{"compound": "Cu2USr2S5(010)", "space_group": "C2/m", "system": "film 7.8 angstroms in thickness", "method": "HSEsol", "net magnetic moment [μB/atom]": 0.2}
{"compound": "Ni2CaO5(100)", "space_group": "Pmmn", "system": "film 7.2 angstroms in thickness", "method": "vdW-DF2", "net magnetic moment [μB/atom]": 0.2}
{"compound": "FeNbSe2", "space_group": "P2_1/c", "method": "r2SCAN", "net magnetic moment [μB/atom]": 0.5}
{"compound": "Fe6MgGe4(10-11)", "space_group": "R-3m", "system": "film 12.6 angstroms in thickness", "method": "PBEsol", "net magnetic moment [μB/atom]": 0.9}
{"compound": "NiCoRu(100)", "space_group": "C2/m", "system": "film 20.9 angstroms in thickness", "method": "r2SCAN", "net magnetic moment [μB/atom]": 1.0}
{"compound": "RuMnBaP2", "space_group": "I-4m2", "method": "PBEsol", "net magnetic moment [μB/atom]": 0.3}
{"compound": "VHf2S4Te2", "space_group": "C2/m", "system": "atomically thin sheet, 1-layer", "method": "LDA", "net magnetic moment [μB/atom]": 0.2}
{"compound": "RuMnCaSi2(100)", "space_group": "I-4m2", "system": "film 4.0 angstroms in thickness", "method": "HISS", "net magnetic moment [μB/atom]": 0.9}